Calculated properties

rev-vdW-DF2//r2SCAN+rVV10 run on α-cristobalite SiO2(101) with 4.9 single silanols per nm², etch step (*O)2(*S)SiF + H(g) → (*O)2SiHF + *S• (H• breaking the Si-S back bond, from the Si side; S in place of one of the site's O neighbours), 1.63 nm² cell (remark: not checked against measurements) finished: adsorption energy before reaction (negative if bound) = -0.08 eV, reaction energy (from the separated reactants to the product) = 0.05 eV
r2SCAN+rVV10 run on β-Si3N4(0001) surface with 6.0 NH2/nm² and 6.0 NH/nm², reaction N-TaCl4* + N2H4 → N-TaCl3(NHNH2)* + HCl (co-reactant's ligand exchange; following N-H* + TaCl5 → N-TaCl4* + HCl; the grafted Ta is bonded to one N of the surface; one surface proton has also moved), 1.50 nm² cell (remark: not checked against measurements) finished: adsorption energy before reaction (negative if bound) = -1.03 eV, reaction energy (from the separated reactants to the separated products, at the best site found) = 0.47 eV
rev-vdW-DF2//r2SCAN+rVV10 run on clean Si(111) (2×2) surface with adatoms and rest atoms, etch step COF2(g) → COF (on 1 Si) + F (on 1 Si) (COF2 breaking its C-F bond), 1.54 nm² cell (remark: not checked against measurements) finished: adsorption energy before reaction (negative if bound) = -0.23 eV, reaction energy (from the separated reactants to the product) = -3.17 eV
HSE06-D3(BJ)//r2SCAN+rVV10 run on Ge(100)-(2×1), with one H on each dimer atom, etch step (*Ge)2(*GeH)GeBr + HBr(g) → (*Ge)2GeBr2 + *GeH2 (HBr breaking the Ge-Ge dimer bond), 1.28 nm² cell (remark: not checked against measurements) finished: adsorption energy before reaction (negative if bound) = -0.30 eV, reaction energy (from the separated reactants to the product) = -0.11 eV, reaction energy (from the separated reactants to the product, at the best site found) = -0.54 eV
rev-vdW-DF2//r2SCAN+rVV10 run on 2×2-reconstructed AlN(0001) surface with N adatoms and H coverage, reaction CH3(g) + H* → CH4(g) (abstraction by a radical) at a surface N adatom, 1.00 nm² cell (remark: not checked against measurements; an electron probably moves on adsorption; the surface has already gained unpaired spins) finished: adsorption energy before reaction (negative if bound) = -0.65 eV
r2SCAN+rVV10 run on hydroxylated β-Ga2O3(010), with 5.8 terminal OH and 5.8 bridging OH per nm², reaction O-H* + Sn(NMe2)4 → O-Sn(NMe2)3* + HNMe2 (first ligand exchange), 1.37 nm² cell (remark: not checked against measurements) finished: adsorption energy before reaction (negative if bound) = -1.71 eV, reaction energy (from the separated reactants to the separated products) = -1.24 eV, reaction energy (from the separated reactants to the separated products, at the best site found) = -2.44 eV, reaction energy (from the separated reactants to the adsorbed products, before desorption) = -1.93 eV, desorption energy of the gaseous product = 0.69 eV